Computed values

Mo3Si4 (space group I4/mmm); rMS-RPBEl; density of states N(E) averaged over approximately EF ± 0.4 eV: 0.251 states/eV per atom
In₅NiRh₄ (space group #123), (110) face, 6.6 Å thick; r2SCAN; average nearest-neighbor distance: 2.703 Å; z_max − z_min of the slab's atomic positions: 4.798 Å; closest atom–atom distance: 2.572 Å
TiTa2Ru6Al3 (space group P-3m1), neutral Ru vacancy (next to 4 Al and 4 Ta), 36-atom cell, from the pure elements; HSE06 (remark: doubtful: it includes the strain energy of another functional's geometry); formation energy E_f: 3.7 eV
SnPbSTe (space group #8), (010) face, 6.4 Å thick; HSE06; ionization energy: 4.8 eV